Computed values

crystal	space group	case	functional	remark	result
TiZr4Hf3N8	R-3m, no. 166	O_N center (next to 3 Hf and 3 Zr), 1 in 16	HSE06	-	density of states within about 0.4 eV of the Fermi level 0.288 states/eV per atom
WVN2	P3m1, no. 156	Ni_V center (site 3 of 3), 1 in 12	r2SCAN+rVV10	-	density of states within about 0.4 eV of the Fermi level 0.452 states/eV per atom
Nb8B4Sn2SeS	Imm2, no. 44	-	r2SCAN	doubtful: the average over energy may be far from the value at the Fermi level itself, and can even change the other way	density of states within about 0.4 eV of the Fermi level 0.384 states/eV per atom
V3HfO8	Cm, no. 8	Vac_V^0 center (site 1 of 3), 36-atom cell	PBEsol	-	density of states within about 0.4 eV of the Fermi level 0.294 states/eV per atom; spin polarisation near the Fermi level 57.14 %; net spin moment of the cell 4 μB; largest spin moment on one atom 0.762 μB
Hf4RhZn	P4/mmm	Ti substituting for Hf (13-fold site), 1 in 16	HSE06	-	density of states within about 0.4 eV of the Fermi level 0.474 states/eV per atom
PtMg2Sr	R3m, no. 160	-	BEEF-vdW	-	density of states within about 0.4 eV of the Fermi level 0.578 states/eV per atom
Ni7CoSi2Ge2	Pm, no. 6	Al_Si center (next to 10 Ni), 1 in 4	LDA	-	density of states within about 0.4 eV of the Fermi level 0.482 states/eV per atom
Rh3BSn	I4/mcm	Ga substituting for Sn, 1 in 6	rMS-RPBEl	-	density of states within about 0.4 eV of the Fermi level 0.522 states/eV per atom
D0c AlPt3	-	Sb_Al center, 1 in 8	LDA	-	density of states within about 0.4 eV of the Fermi level 0.486 states/eV per atom
Ti4As3	I-43d	V substituting for Ti, 1 in 16	PBEsol	-	density of states within about 0.4 eV of the Fermi level 0.799 states/eV per atom
CuNi3O	Pm-3m, no. 221	Ag_Cu center, 1 in 8	r2SCAN	-	density of states within about 0.4 eV of the Fermi level 1.028 states/eV per atom
InSc3O	R-3m, no. 166	S_O center, 1 in 7	optPBE-vdW	-	density of states within about 0.4 eV of the Fermi level 0.740 states/eV per atom
PtIr3Ca2Si4	C222, no. 21	Ga_Si center (site 2 of 3), 1 in 12	HSE06	-	density of states within about 0.4 eV of the Fermi level 0.358 states/eV per atom
Sn3Ge2Se10	P-3m1, no. 164	Ge_Se^0 center (site 1 of 5), 45-atom cell	HISS	-	density of states within about 0.4 eV of the Fermi level 0.283 states/eV per atom
AlTi	Pmma, no. 51	Hf_Ti center (next to 6 Al and 6 Ti), 1 in 16	vdW-DF3-opt2	-	density of states within about 0.4 eV of the Fermi level 0.993 states/eV per atom
Au8Ge	I4/mmm, no. 139	Ge_Au^0 center (next to 11 Au and 1 Ge), 27-atom cell	HSE06	-	density of states within about 0.4 eV of the Fermi level 0.279 states/eV per atom